We ran PBEsol on W lattice sites left vacant at random in tungsten carbide (WC) [P-6m2, #187] (5.9 per 100 lattice sites, or 12% of the W sites) (remark: some light atoms bonded to each other) and found that its r.m.s. atomic displacement √⟨u²⟩ relative to the lattice sites is 0.10 angstrom and its largest principal strain against the perfect crystal at equal volume (in any cell, uncertain by up to 2 points) is 1.2 %. When randomly located oxygen interstitial defects (O_i) in aluminum (Al) [Fm-3m, #225] (12.0 per 100 lattice sites) is calculated with PBEsol, the r.m.s. atomic displacement √⟨u²⟩ relative to the lattice sites is 0.12 angstrom, the largest principal strain against the perfect crystal at equal volume (in any cell, uncertain by up to 2 points) is 0.4 % and the average number of Al neighbors per interstitial atom is 4. We ran PBEsol on randomly located carbon interstitial defects (C_i) in ruthenium metal (Ru) [P63/mmc, #194] (3.1 per 100 lattice sites) and found that its r.m.s. atomic displacement √⟨u²⟩ relative to the lattice sites is 0.06 angstrom, its largest principal strain against the perfect crystal at equal volume (in any cell, uncertain by up to 2 points) is 0.1 % and its average number of Ru neighbors per interstitial atom is 6. We ran PBEsol on randomly located oxygen interstitial defects (O_i) in Ni2Al3 [P-3m1, #164] (6.0 per 100 lattice sites, begun on the site that a DFT search chose) (remark: the interstitials may not be on their most stable site; many interstitials left their starting site; not fully relaxed) and found that its r.m.s. atomic displacement √⟨u²⟩ relative to the lattice sites is 0.12 angstrom, its largest principal strain against the perfect crystal at equal volume (in any cell, uncertain by up to 2 points) is 0.7 %, its average number of Al neighbors per interstitial atom is 3.4 and its average number of Ni neighbors per interstitial atom is 1. We ran PBEsol on Nb lattice sites left vacant at random in niobium disilicide (NbSi2) [P6222, #180] (12.2 per 100 lattice sites, or 37% of the Nb sites) and found that its r.m.s. atomic displacement √⟨u²⟩ relative to the lattice sites is 0.24 angstrom and its largest principal strain against the perfect crystal at equal volume (in any cell, uncertain by up to 2 points) is 2.0 %. We ran PBEsol on randomly distributed O_N substitutional defects in ditungsten nitride (W2N) [I41/amd, #141] (6.2 per 100 lattice sites, or 19% of the N sites) and found that its r.m.s. atomic displacement √⟨u²⟩ relative to the lattice sites is 0.09 angstrom and its largest principal strain against the perfect crystal at equal volume (in any cell, uncertain by up to 2 points) is 1.3 %. When randomly distributed O_N substitutional defects in zirconium mononitride (ZrN) [Fm-3m, #225] (5.8 per 100 lattice sites, or 12% of the N sites) is calculated with PBEsol, the r.m.s. atomic displacement √⟨u²⟩ relative to the lattice sites is 0.04 angstrom and the largest principal strain against the perfect crystal at equal volume (in any cell, uncertain by up to 2 points) is 0.2 %. We ran PBEsol on randomly placed Pt vacancies in PtSi [Pnma] (3.0 per 100 lattice sites, or 6% of the Pt sites) (remark: the perfect host distorts too; part may come from the host's own distortion) and found that its r.m.s. atomic displacement √⟨u²⟩ relative to the lattice sites is 0.13 angstrom and its largest principal strain against the perfect crystal at equal volume (in any cell, uncertain by up to 2 points) is 1.6 %. When randomly distributed P_Si substitutional defects in tungsten disilicide (WSi2) [I4/mmm, #139] (12.2 per 100 lattice sites, or 18% of the Si sites) is calculated with PBEsol, the r.m.s. atomic displacement √⟨u²⟩ relative to the lattice sites is 0.03 angstrom and the largest principal strain against the perfect crystal at equal volume (in any cell, uncertain by up to 2 points) is 0.4 %. When randomly placed interstitial H atoms in MoSi2 [I4/mmm] (12.2 per 100 lattice sites) is calculated with PBEsol, the r.m.s. atomic displacement √⟨u²⟩ relative to the lattice sites is 0.09 angstrom, the largest principal strain against the perfect crystal at equal volume (in any cell, uncertain by up to 2 points) is 0.2 %, the average number of Si neighbors per interstitial atom is 2.1 and the average number of Mo neighbors per interstitial atom is 2. We ran PBEsol on antisite disorder in TiSi2 [Cmcm] (long-range order parameter 0.75, where 1 is ordered and 0 random) and found that its r.m.s. atomic displacement √⟨u²⟩ relative to the lattice sites is 0.30 angstrom and its largest principal strain against the perfect crystal at equal volume (in any cell, uncertain by up to 2 points) is 2.9 %. We ran PBEsol on Rh lattice sites left vacant at random in rhodium aluminide (RhAl) [Pm-3m, #221] (2.8 per 100 lattice sites, or 6% of the Rh sites) and found that its r.m.s. atomic displacement √⟨u²⟩ relative to the lattice sites is 0.05 angstrom and its largest principal strain against the perfect crystal at equal volume (in any cell, uncertain by up to 2 points) is 0.2 %. We ran PBEsol on randomly distributed H_N substitutional defects in ditantalum nitride (Ta2N) [P-3m1, #164] (6.1 per 100 lattice sites, or 18% of the N sites) and found that its r.m.s. atomic displacement √⟨u²⟩ relative to the lattice sites is 0.03 angstrom and its largest principal strain against the perfect crystal at equal volume (in any cell, uncertain by up to 2 points) is 1.5 %. We ran PBEsol on a random distribution of Si on the V sublattice of vanadium disilicide (VSi2) [P6222, #180] (3.2 per 100 lattice sites, or 10% of the V sites) and found that its r.m.s. atomic displacement √⟨u²⟩ relative to the lattice sites is 0.10 angstrom and its largest principal strain against the perfect crystal at equal volume (in any cell, uncertain by up to 2 points) is 0.6 %. We ran PBEsol on randomly placed Cu vacancies in Cu3Al [Pmmn] (6.2 per 100 lattice sites, or 8% of the Cu sites) (remark: a cell changed shape, which a film might not allow) and found that its r.m.s. atomic displacement √⟨u²⟩ relative to the lattice sites is 0.10 angstrom and its largest principal strain against the perfect crystal at equal volume (in any cell, uncertain by up to 2 points) is 4.0 %. We ran PBEsol on randomly placed Si vacancies in TaSi2 [P6222] (5.8 per 100 lattice sites, or 9% of the Si sites) and found that its r.m.s. atomic displacement √⟨u²⟩ relative to the lattice sites is 0.06 angstrom and its largest principal strain against the perfect crystal at equal volume (in any cell, uncertain by up to 2 points) is 0.4 %. We ran PBEsol on randomly located carbon interstitial defects (C_i) in cobalt monosilicide (CoSi) [P213, #198] (6.2 per 100 lattice sites) (remark: the interstitials may not be on their most stable site; a cell changed shape, which a film might not allow; not fully relaxed) and found that its r.m.s. atomic displacement √⟨u²⟩ relative to the lattice sites is 0.21 angstrom, its largest principal strain against the perfect crystal at equal volume (in any cell, uncertain by up to 2 points) is 3.0 %, its average number of Si neighbors per interstitial atom is 2.8 and its average number of Co neighbors per interstitial atom is 3.2. When Si lattice sites left vacant at random in pentatungsten trisilicide (W5Si3) [I4/mcm, #140] (6.2 per 100 lattice sites, or 17% of the Si sites) is calculated with PBEsol, the r.m.s. atomic displacement √⟨u²⟩ relative to the lattice sites is 0.08 angstrom and the largest principal strain against the perfect crystal at equal volume (in any cell, uncertain by up to 2 points) is 0.8 %. We ran PBEsol on randomly distributed O_C substitutional defects in tantalum monocarbide (TaC) [Fm-3m, #225] (2.9 per 100 lattice sites, or 6% of the C sites) and found that its r.m.s. atomic displacement √⟨u²⟩ relative to the lattice sites is 0.06 angstrom and its largest principal strain against the perfect crystal at equal volume (in any cell, uncertain by up to 2 points) is 0.1 %. We ran PBEsol on randomly distributed Si_Rh substitutional defects in rhodium silicide (RhSi) [Pnma, #62] (3.0 per 100 lattice sites, or 6% of the Rh sites) (remark: a cell changed shape, which a film might not allow) and found that its r.m.s. atomic displacement √⟨u²⟩ relative to the lattice sites is 0.13 angstrom and its largest principal strain against the perfect crystal at equal volume (in any cell, uncertain by up to 2 points) is 5.9 %. When randomly distributed Si_Zr substitutional defects in zirconium disilicide (ZrSi2) [Cmcm, #63] (2.9 per 100 lattice sites, or 9% of the Zr sites) is calculated with PBEsol (remark: many defects may have changed form on relaxing), the r.m.s. atomic displacement √⟨u²⟩ relative to the lattice sites is 0.12 angstrom and the largest principal strain against the perfect crystal at equal volume (in any cell, uncertain by up to 2 points) is 0.7 %. When randomly distributed W_Al substitutional defects in ruthenium aluminide (RuAl) [Pm-3m, #221] (2.8 per 100 lattice sites, or 6% of the Al sites) is calculated with PBEsol, the r.m.s. atomic displacement √⟨u²⟩ relative to the lattice sites is 0.02 angstrom and the largest principal strain against the perfect crystal at equal volume (in any cell, uncertain by up to 2 points) is 0.2 %. When randomly distributed Ta_Al substitutional defects in tantalum trialuminide (Al3Ta) [I4/mmm, #139] (D022 structure, 6.2 per 100 lattice sites, or 8% of the Al sites) is calculated with PBEsol, the r.m.s. atomic displacement √⟨u²⟩ relative to the lattice sites is 0.05 angstrom and the largest principal strain against the perfect crystal at equal volume (in any cell, uncertain by up to 2 points) is 0.9 %. When Si lattice sites left vacant at random in diplatinum silicide (Pt2Si) [I4/mmm, #139] (6.1 per 100 lattice sites, or 18% of the Si sites) is calculated with PBEsol (remark: even the perfect host changes shape in PBEsol, so it may not keep this structure), the r.m.s. atomic displacement √⟨u²⟩ relative to the lattice sites is 0.09 angstrom and the largest principal strain against the perfect crystal at equal volume (in any cell, uncertain by up to 2 points) is 0.9 %. When randomly located oxygen interstitial defects (O_i) in molybdenum (Mo) [Im-3m, #229] (3.0 per 100 lattice sites) is calculated with PBEsol, the r.m.s. atomic displacement √⟨u²⟩ relative to the lattice sites is 0.11 angstrom, the largest principal strain against the perfect crystal at equal volume (in any cell, uncertain by up to 2 points) is 0.6 % and the average number of Mo neighbors per interstitial atom is 5.7. When randomly placed Ta vacancies in TaN [P-6m2] (5.9 per 100 lattice sites, or 12% of the Ta sites) is calculated with PBEsol, the r.m.s. atomic displacement √⟨u²⟩ relative to the lattice sites is 0.11 angstrom and the largest principal strain against the perfect crystal at equal volume (in any cell, uncertain by up to 2 points) is 1.8 %. When randomly placed interstitial H atoms in NiSi [Pnma] (6.2 per 100 lattice sites) is calculated with PBEsol, the r.m.s. atomic displacement √⟨u²⟩ relative to the lattice sites is 0.05 angstrom, the largest principal strain against the perfect crystal at equal volume (in any cell, uncertain by up to 2 points) is 1.9 %, the average number of Si neighbors per interstitial atom is 2 and the average number of Ni neighbors per interstitial atom is 3. We ran PBEsol on site-exchange disorder in Al5Mo [R-3c, #167] (long-range order parameter 0.74, where 1 is ordered and 0 random) and found that its r.m.s. atomic displacement √⟨u²⟩ relative to the lattice sites is 0.11 angstrom and its largest principal strain against the perfect crystal at equal volume (in any cell, uncertain by up to 2 points) is 2.4 %. When randomly placed interstitial N atoms in W [Im-3m] (12.0 per 100 lattice sites) is calculated with PBEsol, the r.m.s. atomic displacement √⟨u²⟩ relative to the lattice sites is 0.20 angstrom, the largest principal strain against the perfect crystal at equal volume (in any cell, uncertain by up to 2 points) is 1.3 % and the average number of W neighbors per interstitial atom is 5.8. When randomly placed Al vacancies in CuAl [C2/m] (12.0 per 100 lattice sites, or 24% of the Al sites) is calculated with PBEsol (remark: the lattice partly rebuilt itself on relaxing; a cell changed shape, which a film might not allow; not fully relaxed), the r.m.s. atomic displacement √⟨u²⟩ relative to the lattice sites is 1.06 angstrom and the largest principal strain against the perfect crystal at equal volume (in any cell, uncertain by up to 2 points) is 10.3 %. When site-exchange disorder in iridium monosilicide (IrSi) [Pnma, #62] (long-range order parameter 0.76, where 1 is ordered and 0 random) is calculated with PBEsol (remark: part may come from the host's own distortion; the lattice partly rebuilt itself on relaxing; a cell changed shape, which a film might not allow), the r.m.s. atomic displacement √⟨u²⟩ relative to the lattice sites is 0.47 angstrom and the largest principal strain against the perfect crystal at equal volume (in any cell, uncertain by up to 2 points) is 10.1 %. When Al lattice sites left vacant at random in niobium trialuminide (Al3Nb) [I4/mmm, #139] (D022 structure, 12.0 per 100 lattice sites, or 16% of the Al sites) is calculated with PBEsol (remark: the lattice partly rebuilt itself on relaxing; a cell changed shape, which a film might not allow; not fully relaxed), the r.m.s. atomic displacement √⟨u²⟩ relative to the lattice sites is 0.49 angstrom and the largest principal strain against the perfect crystal at equal volume (in any cell, uncertain by up to 2 points) is 4.1 %.